Simulation summary

Calculations on rock-salt MgO with 2 Zn for Mg in 16 formula units (one quasi-random cell, stress-free, space group Fmmm, pseudocubic axes a ≤ b ≤ c) with PBEsol on r2SCAN+rVV10 geometries (remark: not checked against measurements) yield an a-axis Born effective charge averaged over the Zn atoms of 2.16 e, an avg. Zn Born effective charge (BEC, bb component) of 2.17 e, an average Born effective charge of Zn along the c axis of 2.17 e, an a-axis Born effective charge averaged over the Mg atoms of 1.99 e, an avg. Mg Born effective charge (BEC, bb component) of 1.99 e and an average Born effective charge of Mg along the c axis of 1.99 e.